Relaxed structures from a DFT study of these cases:
- C on O's site with added H near the interface of amorphous HfO2 on amorphous In2O3
- C on O's site near the interface of amorphous HfO2 on amorphous In2O3

They can include metastable forms and reference structures, such as a clean host or a free molecule. Learned potentials proposed many of the starting structures, and made any amorphous part.

A periodic cell (CHHf40In52O157, charge +2, net moment 1 μB), relaxed in r2SCAN:
251
Lattice="11 0 0 0 11 0 0 0 26.2338" pbc="T T T"
O 7.824 3.708 -0.002
O 9.58 7.122 0.221
Hf 7.748 8.115 0.212
Hf 5.81 5.368 0.334
O 5.851 9.397 0.321
O 0.047 4.585 0.461
In 1.922 5.644 0.474
O 4.065 6.314 0.45
In 9.855 0.242 0.627
O 1.101 0.851 0.566
O 7.764 0.902 0.74
O 2.779 3.658 0.995
O 2.773 9.7 1.076
In 4.17 8.205 1.241
In 5.78 0.292 1.426
In 0.824 2.908 1.437
O 3.848 1.257 1.606
O 6.762 6.973 1.584
O 8.738 9.354 1.614
In 10.853 8.292 1.821
O 9.968 1.984 1.905
O 1.695 7.224 1.988
In 7.986 2.849 2.065
O 5.681 4.525 2.131
In 2.189 0.157 2.444
O 6.184 1.965 2.665
In 4.274 3.034 2.718
O 1.111 4.745 2.956
O 0.294 10.159 3.052
O 8.316 4.648 3.199
O 4.394 7.414 3.248
O 1.455 1.946 3.324
In 7.622 9.22 3.312
O 5.739 10.183 3.343
In 6.503 5.959 3.441
In 10.244 5.337 3.607
In 2.481 6.362 3.715
O 10.136 7.456 3.665
In 10.385 1.395 3.931
O 8.364 1.939 4.102
O 3.584 4.462 4.213
O 7.187 7.621 4.469
O 2.848 10.48 4.458
In 6.5 0.933 4.585
O 4.478 1.968 4.667
In 1.654 3.574 4.728
In 4.391 8.944 4.728
O 10.519 3.404 4.823
In 0.935 9.503 4.963
O 8.079 10.379 4.972
O 2.374 7.952 5.216
In 8.373 3.668 5.388
O 6.468 5.053 5.389
In 9.005 7.599 5.547
O 1.387 5.55 5.626
O 10.921 0.462 5.723
O 9.324 5.577 5.698
In 4.913 3.683 5.842
In 3.384 0.834 6.059
O 6.804 2.486 6.176
O 10.523 8.837 6.428
O 5.354 10.782 6.408
O 1.966 2.462 6.526
O 4.736 7.925 6.554
In 9.207 10.54 6.672
In 2.808 6.607 6.906
In 10.818 5.082 7.052
In 6.122 6.339 7.07
O 7.716 7.935 7.189
O 4.296 5.119 7.284
In 0.245 1.792 7.496
O 4.341 2.206 7.541
O 9.675 3.23 7.471
C 2.363 10.378 7.724
In 6.237 1.373 7.79
In 5.991 9.274 7.868
O 1.611 4.925 8.195
O 7.682 10.857 8.156
O 10.466 0.066 8.4
O 10.38 6.737 8.376
In 3.002 3.442 8.536
O 7.393 5.157 8.567
In 0.296 8.928 8.563
O 2.049 7.586 8.684
O 3.003 10.614 8.699
O 5.953 7.445 8.983
In 8.337 7.124 9.077
In 8.623 3.531 9.338
O 1.369 2.159 9.421
H 2.704 7.692 9.45
O 6.577 2.439 9.579
O 9.484 8.901 9.67
In 0.826 5.916 9.831
O 5.58 10.039 9.908
In 8.936 10.944 9.937
O 10.269 4.531 10.076
In 5.959 4.606 10.061
O 3.985 4.16 10.195
O 9.319 1.904 10.649
O 1.035 9.744 10.582
In 1.894 0.546 10.673
In 5.486 0.943 10.767
In 5.425 8.091 10.92
O 3.312 7.443 10.963
In 0.21 3.021 11.13
O 7.8 7.409 11.113
O 7.653 4.291 11.37
O 3.602 1.287 11.477
O 0.333 7.093 11.467
O 1.577 4.74 11.58
O 5.577 6.041 11.582
In 9.591 8.275 11.779
In 3.586 5.436 11.917
In 1.852 8.467 12.04
O 8.835 10.267 12
O 6.724 1.029 12.363
O 0.998 1.499 12.517
In 8.15 2.599 12.451
In 7.441 6.005 12.669
O 10.161 3.66 12.926
O 5.728 8.731 12.941
In 0.022 5.539 12.969
In 3 2.407 13.199
O 4.475 3.829 13.159
O 0.09 8.971 13.319
O 9.317 6.819 13.399
In 7.088 10.219 13.362
O 3.117 9.222 13.47
In 10.192 10.828 13.54
O 3.55 6.351 13.891
O 9.199 1.579 14.017
O 7.2 3.419 14.245
O 1.59 3.845 14.19
O 6.378 6.051 14.482
Hf 0.054 2.637 14.608
Hf 4.478 8.117 14.585
O 8.782 9.436 14.643
O 3.638 1.076 14.659
O 0.61 6.325 14.824
In 2.219 10.498 14.815
Hf 5.435 4.219 14.876
O 0.462 0.573 15.08
O 6.876 0.368 15.175
Hf 10.394 7.986 15.172
Hf 2.395 5.531 15.46
O 6.24 8.499 15.558
Hf 7.941 2.17 15.7
O 9.678 3.599 15.702
O 1.196 8.83 15.662
O 3.582 3.906 15.885
O 3.847 9.747 16.041
Hf 4.912 0.619 16.237
O 9.05 6.492 16.178
O 5.897 2.576 16.323
O 3.41 7.17 16.261
Hf 7.046 6.868 16.414
Hf 8.053 10.031 16.532
O 9.174 0.772 16.606
O 0.928 2.459 16.573
O 5.721 5.311 16.721
O 9.934 9.115 16.9
Hf 9.341 4.77 17.304
O 1.767 5.08 17.345
Hf 2.332 8.547 17.312
Hf 0.111 0.85 17.452
O 8.05 3.215 17.532
O 6.265 10.765 17.516
O 3.636 1.162 17.642
Hf 2.574 3.165 17.65
O 7.564 8.372 17.685
O 1.435 10.396 17.872
Hf 6.261 3.981 18.068
O 0.743 7.476 18.053
O 7.632 5.631 18.265
O 4.399 3.45 18.549
O 10.611 4.497 18.754
O 8.546 10.293 18.817
Hf 10.11 8.63 18.916
O 10.06 1.61 19.04
O 1.488 1.701 18.952
O 3.174 9.071 19.139
Hf 6.586 9.675 19.148
Hf 1.237 5.848 19.321
Hf 2.925 0.164 19.391
O 5.809 7.867 19.389
O 3.164 6.289 19.549
O 2.131 3.917 19.618
O 9.029 7.287 19.86
O 4.961 10.711 19.936
Hf 0.228 2.975 20.142
O 6.127 4.48 20.105
Hf 7.141 6.432 20.216
O 10.571 10.002 20.29
Hf 8.952 0.602 20.435
Hf 4.099 3.678 20.53
O 0.463 7.514 20.53
Hf 4.024 7.703 20.485
O 7.218 1.818 20.581
O 3.678 1.713 20.778
O 7.22 10.267 21.058
O 0.295 4.955 21.152
O 8.453 5.157 21.245
O 1.966 10.773 21.221
O 9.588 2.51 21.351
Hf 5.646 0.791 21.542
O 5.471 6.674 21.475
Hf 0.885 9.129 21.745
Hf 7.469 3.513 21.831
Hf 9.909 6.557 21.821
O 1.104 2.503 21.981
O 3.205 4.73 21.968
O 7.814 7.598 21.992
O 2.784 8.113 22.011
O 5.386 2.86 22.148
O 9.335 0.155 22.386
O 10.035 8.547 22.613
O 4.283 10.942 22.74
Hf 2.499 1.1 22.823
Hf 8.077 9.577 22.898
Hf 1.336 4.472 22.997
O 0.732 6.519 23.112
O 6.469 4.821 23.157
Hf 10.244 1.824 23.3
Hf 6.446 6.845 23.347
O 6.81 0.354 23.528
O 8.219 2.811 23.526
Hf 4.459 4.412 23.611
O 6.181 8.873 23.625
O 0.837 0.631 23.826
O 3.02 2.842 23.81
O 1.184 9.073 23.816
O 9.326 6.276 23.865
O 4.533 6.467 23.88
O 10.784 3.694 24.012
Hf 2.635 7.333 23.973
O 2.513 5.235 24.5
Hf 5.053 10.32 24.538
Hf 10.507 7.889 24.66
O 8.626 9.014 24.787
O 3.177 0.459 24.851
O 3.548 8.915 24.938
O 9.377 1.17 25.035
Hf 7.442 1.802 25.111
O 6.934 6.574 25.334
In 9.467 4.812 25.38
O 5.076 3.829 25.46
Hf 1.79 10.154 25.532
O 5.527 1.085 25.62
O 1.302 7.343 25.577
In 3.611 2.243 25.882
O 10.911 9.502 26.222

A periodic cell (CHHf40In52O157, charge +3), relaxed in r2SCAN:
251
Lattice="11 0 0 0 11 0 0 0 26.2338" pbc="T T T"
O 7.816 3.751 0.014
O 10.921 9.517 0.013
O 9.591 7.136 0.214
Hf 7.771 8.124 0.203
Hf 5.851 5.358 0.325
O 5.867 9.414 0.34
O 4.088 6.293 0.449
O 0.048 4.593 0.483
In 1.929 5.649 0.453
In 9.854 0.263 0.616
O 1.107 0.858 0.592
O 7.766 0.934 0.744
O 2.785 3.667 1.001
O 2.771 9.71 1.097
In 4.169 8.21 1.159
In 5.785 0.312 1.432
In 0.837 2.914 1.446
O 3.854 1.272 1.619
O 6.813 6.965 1.574
O 8.756 9.389 1.611
In 10.874 8.331 1.85
O 9.98 1.995 1.912
O 1.69 7.226 1.97
In 7.996 2.864 2.063
O 5.701 4.537 2.137
In 2.199 0.167 2.47
O 6.197 1.979 2.673
In 4.285 3.058 2.707
O 1.127 4.761 2.967
O 0.328 10.169 3.149
O 8.323 4.66 3.226
O 4.43 7.422 3.191
In 7.647 9.248 3.299
O 1.47 1.967 3.352
In 6.501 6.002 3.423
O 5.771 10.221 3.368
In 10.26 5.354 3.588
O 10.063 7.446 3.617
In 2.511 6.373 3.675
In 10.401 1.4 3.933
O 8.388 1.956 4.099
O 3.589 4.498 4.2
O 7.163 7.671 4.465
O 2.917 10.529 4.458
In 6.547 0.971 4.598
In 4.399 8.958 4.645
O 4.527 2.051 4.664
In 1.655 3.614 4.743
O 10.524 3.431 4.821
O 8.136 10.391 4.96
O 2.414 7.955 5.128
In 1.018 9.587 5.095
In 8.406 3.721 5.361
O 6.486 5.143 5.387
In 8.99 7.62 5.51
O 1.381 5.582 5.647
O 9.35 5.613 5.737
O 10.902 0.524 5.756
In 4.938 3.791 5.827
In 3.492 0.933 6.049
O 6.864 2.577 6.167
O 10.466 8.836 6.41
O 5.522 10.943 6.43
O 4.783 8.105 6.53
O 1.962 2.571 6.58
In 9.208 10.555 6.685
In 2.763 6.729 6.908
In 6.095 6.449 7.034
In 10.853 5.126 7.079
O 4.283 5.284 7.211
O 7.732 7.958 7.188
O 1.745 9.888 7.342
In 0.251 1.798 7.507
O 4.432 2.422 7.488
O 9.719 3.278 7.514
C 2.698 10.687 7.637
In 6.278 1.476 7.774
In 6.012 9.358 7.869
O 1.65 5.037 8.245
O 7.689 10.916 8.165
H 1.996 7.634 8.296
O 10.43 0.088 8.418
In 2.962 3.46 8.501
O 10.428 6.755 8.465
O 7.379 5.154 8.571
In 0.233 8.863 8.571
O 3.122 10.865 8.806
O 5.963 7.494 8.966
In 8.302 7.131 9.078
O 1.341 2.187 9.413
In 8.644 3.574 9.366
O 6.544 2.393 9.617
O 9.42 8.911 9.656
In 0.871 5.863 9.926
O 5.641 10.034 9.927
In 8.913 10.949 9.942
In 5.939 4.571 10.039
O 10.297 4.518 10.124
O 3.971 4.127 10.165
In 1.905 0.474 10.529
O 1.019 9.652 10.5
O 9.284 1.907 10.63
In 5.429 0.911 10.79
In 5.335 8.053 10.895
O 3.252 7.308 11.012
O 7.822 7.365 11.108
In 0.201 2.962 11.15
O 7.649 4.258 11.335
O 3.551 1.234 11.472
O 0.307 7.059 11.48
O 1.583 4.676 11.631
O 5.582 6.008 11.552
In 9.582 8.266 11.78
In 3.6 5.37 11.941
In 1.838 8.435 12.006
O 8.838 10.261 11.984
O 6.724 0.983 12.334
O 0.951 1.378 12.428
In 8.12 2.571 12.45
In 7.448 5.978 12.647
O 10.144 3.623 12.925
O 5.706 8.711 12.897
In 10.998 5.499 12.989
O 4.467 3.734 13.116
In 2.948 2.354 13.182
O 0.094 8.975 13.289
O 9.319 6.807 13.4
In 7.084 10.181 13.361
O 3.094 9.137 13.47
In 10.223 10.847 13.489
O 9.177 1.56 14.011
O 3.706 6.204 13.973
O 7.16 3.4 14.212
O 1.566 3.784 14.191
O 6.451 6.021 14.469
O 3.621 1.034 14.629
Hf 0.011 2.621 14.646
Hf 4.478 8.082 14.588
O 8.79 9.434 14.626
Hf 5.391 4.236 14.839
O 0.649 6.339 14.783
In 2.212 10.462 14.794
O 0.47 0.572 15.058
O 6.86 0.359 15.154
Hf 10.388 7.989 15.165
Hf 2.394 5.511 15.482
O 6.238 8.489 15.507
Hf 7.904 2.175 15.688
O 9.636 3.613 15.692
O 1.173 8.836 15.665
O 3.561 3.873 15.881
O 3.84 9.734 16.035
Hf 4.893 0.614 16.224
O 9.075 6.494 16.183
O 5.867 2.585 16.294
O 3.371 7.172 16.251
Hf 7.059 6.863 16.388
Hf 8.05 10.04 16.519
O 9.161 0.788 16.595
O 0.878 2.457 16.597
O 5.692 5.336 16.69
O 9.92 9.117 16.898
Hf 9.323 4.767 17.316
O 1.757 5.066 17.35
Hf 2.319 8.556 17.318
Hf 0.082 0.839 17.471
O 8.014 3.22 17.522
O 6.262 10.782 17.5
O 3.608 1.154 17.626
Hf 2.555 3.143 17.657
O 7.525 8.384 17.654
O 1.407 10.384 17.895
Hf 6.227 3.999 18.039
O 0.741 7.471 18.05
O 7.614 5.643 18.24
O 4.38 3.444 18.543
O 10.598 4.499 18.761
O 8.544 10.293 18.812
Hf 10.121 8.638 18.918
O 10.043 1.619 19.046
O 1.474 1.695 18.961
O 3.173 9.072 19.14
Hf 6.58 9.688 19.136
Hf 1.231 5.847 19.323
Hf 2.915 0.165 19.397
O 5.807 7.885 19.398
O 3.161 6.281 19.549
O 2.119 3.914 19.622
O 9.024 7.297 19.843
O 4.957 10.731 19.92
Hf 0.218 2.98 20.147
O 6.117 4.49 20.082
Hf 7.137 6.44 20.202
O 10.566 10.011 20.298
Hf 8.941 0.606 20.442
Hf 4.093 3.692 20.526
O 0.459 7.523 20.528
Hf 4.021 7.7 20.483
O 7.214 1.827 20.59
O 3.675 1.722 20.777
O 7.212 10.278 21.057
O 0.288 4.963 21.156
O 8.444 5.17 21.24
O 1.964 10.781 21.229
O 9.581 2.521 21.356
Hf 5.633 0.807 21.527
O 5.471 6.67 21.468
Hf 0.884 9.136 21.748
Hf 7.465 3.525 21.831
Hf 9.903 6.571 21.819
O 1.096 2.511 21.99
O 3.199 4.736 21.972
O 7.815 7.61 21.987
O 2.788 8.125 22.01
O 5.381 2.879 22.142
O 9.331 0.168 22.392
O 10.037 8.557 22.615
O 4.285 10.955 22.745
Hf 2.493 1.108 22.831
Hf 8.078 9.586 22.898
Hf 1.331 4.485 22.996
O 0.737 6.536 23.11
O 6.469 4.83 23.165
Hf 10.243 1.84 23.301
Hf 6.442 6.855 23.336
O 6.814 0.367 23.545
O 8.216 2.831 23.531
Hf 4.459 4.42 23.61
O 6.187 8.884 23.632
O 0.834 0.65 23.844
O 3.023 2.847 23.817
O 1.196 9.093 23.82
O 9.334 6.289 23.865
O 4.529 6.478 23.871
O 10.786 3.708 24.023
Hf 2.64 7.345 23.967
O 2.511 5.246 24.502
Hf 5.061 10.338 24.535
Hf 10.515 7.9 24.659
O 8.644 9.038 24.788
O 3.179 0.461 24.859
O 9.374 1.196 25.039
O 3.563 8.912 24.972
Hf 7.435 1.816 25.103
O 6.932 6.601 25.325
In 9.476 4.83 25.386
O 5.087 3.828 25.457
Hf 1.795 10.162 25.545
O 5.526 1.094 25.63
O 1.312 7.36 25.574
In 3.615 2.25 25.882

A periodic cell (CHHf40In52O157, charge +4, net moment 1 μB), relaxed in r2SCAN:
251
Lattice="11 0 0 0 11 0 0 0 26.2338" pbc="T T T"
O 7.822 3.758 0.014
O 10.924 9.532 0.01
O 9.598 7.157 0.227
Hf 7.771 8.14 0.199
Hf 5.849 5.372 0.32
O 5.878 9.428 0.346
In 1.929 5.659 0.437
O 0.05 4.604 0.478
O 4.087 6.301 0.465
In 9.862 0.271 0.613
O 1.118 0.873 0.59
O 7.778 0.935 0.739
O 2.792 3.675 1.004
In 4.187 8.226 1.148
O 2.773 9.713 1.109
In 5.792 0.325 1.42
In 0.84 2.925 1.435
O 3.86 1.278 1.622
O 6.81 6.992 1.585
O 8.755 9.389 1.632
In 10.851 8.314 1.822
O 9.991 2.003 1.914
In 8.012 2.876 2.047
O 1.665 7.221 1.967
O 5.713 4.553 2.139
In 2.2 0.182 2.454
O 6.211 1.996 2.652
In 4.291 3.08 2.679
O 1.126 4.759 2.973
O 0.326 10.18 3.111
O 8.342 4.664 3.234
O 4.418 7.445 3.194
In 7.616 9.246 3.297
O 1.481 1.968 3.356
In 6.53 5.999 3.42
O 5.746 10.235 3.378
In 10.273 5.367 3.611
In 2.522 6.375 3.648
O 10.11 7.471 3.665
In 10.413 1.411 3.93
O 8.397 1.955 4.097
O 3.588 4.504 4.201
O 7.166 7.667 4.476
O 2.88 10.54 4.531
In 6.547 0.988 4.566
O 4.55 2.067 4.629
In 1.658 3.615 4.738
In 4.391 8.96 4.661
O 10.534 3.422 4.843
In 0.961 9.529 5.013
O 8.067 10.387 4.987
O 2.394 7.95 5.123
In 8.408 3.707 5.365
O 6.5 5.138 5.392
In 8.986 7.607 5.525
O 10.89 0.488 5.743
O 1.368 5.559 5.66
In 4.946 3.797 5.81
O 9.346 5.602 5.75
In 3.48 0.977 5.987
O 6.848 2.552 6.159
O 10.484 8.83 6.423
O 4.763 8.083 6.543
O 5.402 10.918 6.465
O 1.957 2.474 6.551
In 9.192 10.543 6.674
In 2.755 6.701 6.892
In 6.094 6.433 7.043
In 10.837 5.102 7.098
O 4.279 5.264 7.211
O 7.735 7.956 7.202
O 1.825 9.941 7.343
In 0.221 1.768 7.503
O 4.396 2.396 7.459
O 9.695 3.244 7.497
In 6.249 1.457 7.765
C 2.751 10.639 7.753
In 6.017 9.335 7.88
O 7.67 10.905 8.148
O 1.663 5.043 8.24
H 1.925 7.691 8.223
O 10.426 0.04 8.41
In 2.961 3.452 8.512
O 10.41 6.738 8.47
O 7.368 5.138 8.566
In 0.195 8.83 8.569
O 3.258 10.903 8.829
O 5.958 7.475 8.97
In 8.292 7.108 9.095
O 1.348 2.151 9.387
In 8.622 3.546 9.356
O 6.529 2.381 9.601
O 9.413 8.897 9.681
In 0.87 5.858 9.93
O 5.653 10.022 9.931
In 8.892 10.93 9.946
O 10.311 4.481 10.045
In 5.934 4.565 10.048
O 3.966 4.118 10.167
O 1.127 9.639 10.411
In 1.891 0.498 10.607
O 9.28 1.888 10.616
In 5.446 0.898 10.806
In 5.329 8.039 10.898
O 3.236 7.294 10.973
In 0.19 2.966 11.139
O 7.81 7.344 11.117
O 7.652 4.245 11.324
O 3.569 1.26 11.467
O 0.294 7.059 11.473
O 1.571 4.672 11.618
O 5.575 5.999 11.553
In 9.558 8.25 11.808
In 3.59 5.375 11.943
In 1.838 8.422 11.997
O 8.824 10.251 11.993
O 6.73 0.981 12.348
O 0.972 1.402 12.412
In 8.126 2.567 12.455
In 7.438 5.956 12.659
O 10.139 3.624 12.908
O 5.692 8.711 12.884
In 0.007 5.495 13.005
O 4.471 3.759 13.123
In 2.96 2.374 13.196
O 0.093 8.972 13.271
O 9.312 6.787 13.407
O 3.091 9.168 13.439
In 7.067 10.169 13.376
In 10.183 10.818 13.539
O 3.634 6.259 13.935
O 9.185 1.565 14.013
O 7.174 3.4 14.214
O 1.56 3.798 14.179
O 6.414 6.017 14.464
O 3.628 1.04 14.625
Hf 0.012 2.625 14.646
Hf 4.461 8.095 14.579
O 8.79 9.421 14.63
O 0.633 6.329 14.807
In 2.212 10.469 14.785
Hf 5.404 4.216 14.856
O 0.474 0.579 15.042
O 6.87 0.356 15.156
Hf 10.387 7.977 15.181
Hf 2.397 5.52 15.483
O 6.239 8.49 15.479
Hf 7.913 2.172 15.695
O 9.639 3.615 15.692
O 1.174 8.839 15.657
O 3.561 3.877 15.87
O 3.839 9.735 16.021
Hf 4.896 0.615 16.227
O 9.059 6.493 16.179
O 5.875 2.579 16.295
O 3.385 7.174 16.251
Hf 7.046 6.866 16.385
Hf 8.05 10.036 16.53
O 9.174 0.781 16.591
O 0.889 2.458 16.587
O 5.7 5.323 16.694
O 9.912 9.094 16.903
Hf 9.322 4.771 17.318
Hf 2.324 8.561 17.315
O 1.768 5.069 17.352
Hf 0.09 0.849 17.477
O 8.022 3.217 17.526
O 6.264 10.788 17.501
O 3.608 1.153 17.622
O 7.495 8.385 17.648
Hf 2.559 3.147 17.659
O 1.401 10.382 17.897
O 0.751 7.473 18.046
Hf 6.238 3.997 18.053
O 7.616 5.644 18.245
O 4.385 3.446 18.541
O 10.603 4.505 18.757
O 8.547 10.288 18.809
Hf 10.139 8.643 18.928
O 10.045 1.625 19.044
O 1.478 1.701 18.958
O 3.179 9.074 19.136
Hf 6.579 9.693 19.141
Hf 1.238 5.851 19.322
Hf 2.919 0.169 19.398
O 5.809 7.892 19.412
O 2.122 3.917 19.623
O 3.169 6.278 19.556
O 9.029 7.306 19.84
O 4.958 10.741 19.917
Hf 0.219 2.987 20.147
O 6.119 4.498 20.087
Hf 7.141 6.448 20.203
O 10.57 10.024 20.304
Hf 8.943 0.611 20.441
Hf 4.094 3.704 20.525
O 0.464 7.535 20.524
Hf 4.025 7.701 20.486
O 7.217 1.838 20.587
O 3.679 1.731 20.776
O 7.214 10.289 21.057
O 0.291 4.973 21.154
O 8.448 5.179 21.244
O 1.972 10.788 21.227
O 9.584 2.526 21.354
Hf 5.634 0.821 21.521
O 5.474 6.671 21.477
Hf 0.89 9.147 21.75
Hf 7.469 3.534 21.833
Hf 9.908 6.58 21.818
O 1.1 2.518 21.99
O 3.202 4.745 21.976
O 7.82 7.619 21.987
O 2.793 8.132 22.013
O 5.383 2.889 22.143
O 9.332 0.176 22.392
O 10.042 8.566 22.616
O 4.292 10.963 22.743
Hf 2.498 1.117 22.828
Hf 8.082 9.594 22.896
Hf 1.335 4.495 22.993
O 0.738 6.545 23.111
O 6.477 4.834 23.177
Hf 10.252 1.845 23.297
Hf 6.449 6.86 23.337
O 6.821 0.374 23.549
O 8.225 2.842 23.532
Hf 4.466 4.427 23.61
O 6.194 8.889 23.64
O 0.841 0.653 23.841
O 3.028 2.854 23.82
O 1.204 9.1 23.82
O 9.334 6.3 23.871
O 4.538 6.483 23.884
O 10.793 3.713 24.021
Hf 2.647 7.354 23.966
O 2.512 5.256 24.504
Hf 5.067 10.35 24.528
Hf 10.519 7.91 24.655
O 8.65 9.05 24.791
O 3.184 0.464 24.859
O 9.386 1.208 25.039
O 3.571 8.917 24.982
Hf 7.445 1.816 25.095
O 6.937 6.613 25.334
In 9.48 4.823 25.371
O 5.083 3.841 25.466
Hf 1.801 10.164 25.543
O 5.529 1.106 25.627
O 1.317 7.378 25.574
In 3.615 2.256 25.875

A periodic cell (CHHf40In52O157, charge +3), relaxed in r2SCAN:
251
Lattice="11 0 0 0 11 0 0 0 26.2338" pbc="T T T"
Hf 7.695 8.24 0.147
Hf 5.42 5.571 0.18
O 9.504 7.21 0.243
O 5.847 9.551 0.226
O 1.085 0.892 0.537
O 10.925 4.643 0.482
In 9.829 0.256 0.606
In 1.742 5.771 0.634
O 3.788 6.576 0.565
O 7.736 0.912 0.732
O 2.698 3.751 0.968
O 2.784 9.722 1.101
In 5.716 0.435 1.329
In 0.768 2.931 1.353
In 4.334 8.391 1.442
O 3.776 1.348 1.56
O 8.646 9.399 1.636
O 6.469 7.441 1.732
In 10.636 8.359 1.829
O 9.931 2.018 1.858
In 7.97 2.897 1.964
O 5.521 4.745 1.997
O 1.412 7.329 2.143
In 2.121 0.197 2.394
O 6.115 2.139 2.564
In 4.183 3.177 2.599
O 1.047 4.824 2.928
O 0.14 10.269 3.013
O 8.22 4.716 3.098
In 7.319 9.137 3.192
O 5.522 10.243 3.166
O 1.401 1.992 3.28
In 6.45 5.975 3.377
O 4.161 7.549 3.425
In 10.149 5.366 3.551
O 9.918 7.475 3.681
In 2.323 6.481 3.796
In 10.327 1.421 3.863
O 8.289 1.973 4.044
O 3.5 4.523 4.193
In 6.381 0.997 4.425
O 4.412 2.036 4.516
O 6.935 7.629 4.514
O 2.595 10.53 4.491
O 10.431 3.435 4.726
In 1.558 3.624 4.664
O 7.764 10.387 4.849
In 4.202 9.043 4.887
In 0.677 9.504 4.889
In 8.293 3.628 5.391
O 6.449 5.035 5.375
O 2.157 8.063 5.402
In 8.753 7.517 5.51
O 1.308 5.569 5.625
O 10.707 0.446 5.685
In 4.862 3.727 5.737
O 9.253 5.535 5.693
In 3.252 0.973 5.859
O 6.699 2.369 6.154
O 4.947 10.654 6.205
O 10.144 8.891 6.272
O 1.756 2.38 6.419
In 8.86 10.635 6.538
O 4.586 7.875 6.677
In 2.723 6.618 6.967
In 10.732 5.049 7.068
In 6.034 6.318 7.122
O 4.241 5.119 7.249
O 7.577 7.811 7.228
O 4.175 2.323 7.323
O 9.565 3.183 7.373
In 0.092 1.687 7.482
In 5.942 1.345 7.8
In 5.653 9.308 7.958
O 7.31 10.738 8.024
O 1.602 5 8.134
H 2.616 9.362 8.184
O 10.039 0.066 8.303
In 10.816 8.86 8.295
O 10.273 6.672 8.41
In 2.984 3.54 8.49
O 7.304 5.138 8.602
O 2.231 7.5 8.88
C 1.916 8.835 8.856
O 4.577 0.016 9.008
In 8.178 7.104 9.155
O 5.891 7.609 9.156
O 1.476 1.97 9.257
In 8.646 3.439 9.325
O 6.586 2.354 9.537
O 9.338 8.86 9.733
O 10.512 4.22 9.8
In 2.698 0.418 9.888
In 0.829 5.887 9.85
In 8.528 10.811 9.996
O 4.015 4.054 10.181
In 6.007 4.446 10.162
O 1.992 9.489 10.152
O 9.294 1.77 10.588
O 6.594 10.006 10.777
In 5.585 0.851 10.869
In 0.288 2.803 11.113
O 7.88 7.23 11.241
In 5.636 7.93 11.218
O 7.843 4.221 11.251
O 0.389 7.116 11.43
O 3.55 7.283 11.387
O 3.643 1.116 11.529
O 1.634 4.684 11.528
O 5.732 5.804 11.735
In 9.618 8.232 11.867
In 3.671 5.294 12.024
In 1.988 8.384 12.08
O 8.99 10.262 12.063
In 8.273 2.576 12.438
O 6.739 1.189 12.497
O 0.965 1.56 12.715
O 10.204 3.655 12.831
In 7.651 5.772 12.794
In 0.192 5.465 13
O 4.472 3.649 13.148
In 2.981 2.264 13.187
O 5.845 8.641 13.188
O 0.241 9.008 13.244
In 7.137 10.256 13.227
O 9.483 6.75 13.446
O 3.178 9.065 13.608
In 10.286 10.826 13.591
O 9.262 1.582 14.024
O 7.237 3.535 14.161
O 1.589 3.916 14.209
O 3.998 6.054 14.196
Hf 0.115 2.615 14.61
O 6.68 6.051 14.606
O 8.858 9.368 14.642
O 3.642 0.996 14.666
O 0.819 6.432 14.729
Hf 5.403 4.323 14.844
Hf 4.575 8.074 14.777
In 2.267 10.414 14.877
O 6.912 0.34 15.14
O 0.513 0.531 15.149
Hf 10.46 7.976 15.194
Hf 7.944 2.211 15.625
O 9.702 3.642 15.639
Hf 2.454 5.504 15.557
O 1.216 8.804 15.726
O 6.276 8.464 15.821
O 3.591 3.841 15.924
O 3.907 9.728 16.117
Hf 4.942 0.621 16.23
O 5.917 2.607 16.246
O 9.241 6.527 16.275
O 3.375 7.177 16.358
Hf 7.169 6.827 16.487
Hf 8.083 10.061 16.509
O 9.157 0.819 16.571
O 0.907 2.442 16.59
O 5.712 5.352 16.739
O 10.038 9.31 16.895
Hf 9.415 4.723 17.305
Hf 0.109 0.774 17.427
O 1.754 5.053 17.384
Hf 2.296 8.516 17.422
O 8.059 3.219 17.474
O 6.283 10.731 17.491
O 3.675 1.173 17.645
Hf 2.58 3.111 17.665
O 7.827 8.353 17.792
O 1.548 10.414 17.852
Hf 6.266 3.981 18.034
O 0.679 7.476 18.132
O 7.68 5.602 18.26
O 4.412 3.45 18.549
O 10.627 4.451 18.797
Hf 9.937 8.606 18.83
O 8.504 10.37 18.8
O 1.497 1.666 18.949
O 10.082 1.573 19.029
Hf 6.581 9.665 19.137
O 3.159 9.024 19.247
Hf 2.936 0.143 19.388
Hf 1.228 5.824 19.387
O 5.834 7.83 19.411
O 2.138 3.881 19.644
O 3.174 6.248 19.59
O 9.085 7.167 19.901
O 4.972 10.722 19.892
Hf 0.246 2.928 20.142
O 6.139 4.481 20.09
Hf 7.155 6.406 20.229
O 10.53 9.898 20.234
Hf 8.945 0.604 20.412
Hf 4.092 3.678 20.519
O 7.21 1.801 20.563
Hf 4.042 7.641 20.556
O 0.535 7.411 20.659
O 3.671 1.704 20.779
O 7.2 10.244 21.04
O 0.303 4.91 21.192
O 1.942 10.746 21.213
O 9.586 2.491 21.33
O 8.432 5.137 21.309
Hf 5.63 0.781 21.516
O 5.499 6.634 21.585
Hf 0.868 9.091 21.728
Hf 7.467 3.477 21.819
Hf 9.911 6.528 21.835
O 1.088 2.461 22.003
O 3.21 4.74 21.981
O 7.812 7.614 21.963
O 5.382 2.856 22.135
O 2.802 8.016 22.093
O 9.348 0.122 22.35
O 10.028 8.526 22.625
O 4.271 10.905 22.699
Hf 2.49 1.059 22.807
Hf 8.062 9.565 22.861
Hf 1.325 4.448 23.034
O 6.501 4.746 23.238
Hf 10.252 1.777 23.273
O 0.583 6.433 23.264
Hf 6.605 6.76 23.409
O 6.793 0.31 23.477
O 8.243 2.756 23.486
Hf 4.465 4.391 23.584
O 6.22 8.793 23.698
O 0.838 0.575 23.823
O 2.994 2.833 23.796
O 1.176 9.017 23.817
O 9.098 6.313 23.88
O 10.773 3.647 24.038
O 4.669 6.384 24.146
Hf 2.663 7.308 24.059
O 2.519 5.243 24.494
Hf 5.058 10.311 24.506
Hf 10.479 7.889 24.668
O 3.167 0.437 24.838
O 8.633 9.08 24.784
O 3.548 8.926 24.918
O 9.372 1.102 24.996
Hf 7.455 1.775 25.067
In 9.403 4.771 25.298
O 5.497 1.163 25.528
O 4.952 3.879 25.501
O 6.918 6.573 25.505
Hf 1.793 10.112 25.514
O 1.273 7.39 25.618
In 3.518 2.262 25.837
O 7.886 3.581 26.14
O 10.897 9.536 26.225
